First-principles data

LDA run on wurtzite Al0.83Sc0.17N with Y on 16.7% of the cation sites, stress-free, one quasi-random Al32Sc8Y8N48 cell, uniform polarization reversal through the layered hexagonal structure (remark: not checked against measurements) finished: polarization switching barrier = 106.4 meV per formula unit, total energy change on polarization reversal with the dopant configuration frozen = -10.3 meV per formula unit